First-principles data

gaseous Ru(acac)3 (10 Pa in 100 Pa of N2, acac: acetylacetonate) was studied in unimolecular rate theory on ωB97M(2)//PBE0-D3(BJ) (remark: the same calculation in ωB97M-V missed its lab check on main-group rates), where its log10 of the upper-bound overall first-order rate of one-step unimolecular decomposition in s⁻¹ at 100 °C equals -16.7, its log10 of the upper-bound overall first-order rate of one-step unimolecular decomposition in s⁻¹ at 200 °C equals -9.3, its log10 of the upper-bound overall first-order rate of one-step unimolecular decomposition in s⁻¹ at 300 °C equals -4.5, its log10 of the upper-bound overall first-order rate of one-step unimolecular decomposition in s⁻¹ at 400 °C equals -1.1 and its lower-limit temperature for total one-step unimolecular decomposition at 0.01 s⁻¹ equals 370 °C. gaseous CH3NHCN (10 Pa in N2 carrier gas at 100 Pa) was studied in unimolecular rate theory on r2SCAN-D4//PBE0-D3(BJ) (remark: the same calculation in ωB97M-V missed its lab check on main-group rates; faster routes may be missing), where its log10 of the upper-bound overall first-order rate of one-step unimolecular decomposition in s⁻¹ at 100 °C equals -21.2, its log10 of the upper-bound overall first-order rate of one-step unimolecular decomposition in s⁻¹ at 200 °C equals -13.5, its log10 of the upper-bound overall first-order rate of one-step unimolecular decomposition in s⁻¹ at 300 °C equals -8.5, its log10 of the upper-bound overall first-order rate of one-step unimolecular decomposition in s⁻¹ at 400 °C equals -5.2 and its lower-limit temperature for total one-step unimolecular decomposition at 0.01 s⁻¹ equals 535 °C. gaseous H2 (10 Pa in N2 carrier gas at 100 Pa) was studied in unimolecular rate theory on ωB97M-V//PBE0-D3(BJ) (remark: this method missed its lab check on main-group rates), where its log10 of the upper-bound overall first-order rate of one-step unimolecular decomposition in s⁻¹ at 100 °C equals -52.4, its log10 of the upper-bound overall first-order rate of one-step unimolecular decomposition in s⁻¹ at 200 °C equals -39.8, its log10 of the upper-bound overall first-order rate of one-step unimolecular decomposition in s⁻¹ at 300 °C equals -31.6 and its log10 of the upper-bound overall first-order rate of one-step unimolecular decomposition in s⁻¹ at 400 °C equals -25.8. Within unimolecular rate theory on CCSD(T)//PBE0-D3(BJ), gaseous RhH(PF3)4 (10 Pa in N2 carrier gas at 100 Pa) (remark: the same calculation in ωB97M-V missed its lab check on main-group rates) is found to have a log10 of the upper-bound overall first-order rate of one-step unimolecular decomposition in s⁻¹ at 100 °C of 2.2, a log10 of the upper-bound overall first-order rate of one-step unimolecular decomposition in s⁻¹ at 200 °C of 5.7, a log10 of the upper-bound overall first-order rate of one-step unimolecular decomposition in s⁻¹ at 300 °C of 6.6, a log10 of the upper-bound overall first-order rate of one-step unimolecular decomposition in s⁻¹ at 400 °C of 6.7 and a lower-limit temperature for total one-step unimolecular decomposition at 0.01 s⁻¹ of 30 °C. gaseous F2 (10 Pa in N2 carrier gas at 100 Pa) was studied in unimolecular rate theory on ωB97M-V//PBE0-D3(BJ) (remark: this method missed its lab check on main-group rates), where its log10 of the upper-bound overall first-order rate of one-step unimolecular decomposition in s⁻¹ at 100 °C equals -13.4, its log10 of the upper-bound overall first-order rate of one-step unimolecular decomposition in s⁻¹ at 200 °C equals -9.1, its log10 of the upper-bound overall first-order rate of one-step unimolecular decomposition in s⁻¹ at 300 °C equals -6.4, its log10 of the upper-bound overall first-order rate of one-step unimolecular decomposition in s⁻¹ at 400 °C equals -4.4 and its lower-limit temperature for total one-step unimolecular decomposition at 0.01 s⁻¹ equals 590 °C. Within unimolecular rate theory on PBE0-D3(BJ), gaseous SiF3I (10 Pa in N2 carrier gas at 100 Pa) (remark: the same calculation in ωB97M-V missed its lab check on main-group rates) is found to have a log10 of the upper-bound overall first-order rate of one-step unimolecular decomposition in s⁻¹ at 100 °C of -28.9, a log10 of the upper-bound overall first-order rate of one-step unimolecular decomposition in s⁻¹ at 200 °C of -19.8, a log10 of the upper-bound overall first-order rate of one-step unimolecular decomposition in s⁻¹ at 300 °C of -14.0, a log10 of the upper-bound overall first-order rate of one-step unimolecular decomposition in s⁻¹ at 400 °C of -10.0 and a lower-limit temperature for total one-step unimolecular decomposition at 0.01 s⁻¹ of 785 °C. gaseous CH3NC(CH3)NCH2 (10 Pa in N2 carrier gas at 100 Pa) was studied in unimolecular rate theory on ωB97M-V//PBE0-D3(BJ) (remark: this method missed its lab check on main-group rates; faster routes may be missing), where its log10 of the upper-bound overall first-order rate of one-step unimolecular decomposition in s⁻¹ at 100 °C equals -24.4, its log10 of the upper-bound overall first-order rate of one-step unimolecular decomposition in s⁻¹ at 200 °C equals -15.1, its log10 of the upper-bound overall first-order rate of one-step unimolecular decomposition in s⁻¹ at 300 °C equals -9.1, its log10 of the upper-bound overall first-order rate of one-step unimolecular decomposition in s⁻¹ at 400 °C equals -4.8 and its lower-limit temperature for total one-step unimolecular decomposition at 0.01 s⁻¹ equals 490 °C. gaseous SiBr3Cl (10 Pa in N2 carrier gas at 100 Pa) was studied in unimolecular rate theory on ωB97M-V//PBE0-D3(BJ) (remark: this method missed its lab check on main-group rates), where its log10 of the upper-bound overall first-order rate of one-step unimolecular decomposition in s⁻¹ at 100 °C equals -34.2, its log10 of the upper-bound overall first-order rate of one-step unimolecular decomposition in s⁻¹ at 200 °C equals -23.8, its log10 of the upper-bound overall first-order rate of one-step unimolecular decomposition in s⁻¹ at 300 °C equals -17.1 and its log10 of the upper-bound overall first-order rate of one-step unimolecular decomposition in s⁻¹ at 400 °C equals -12.6.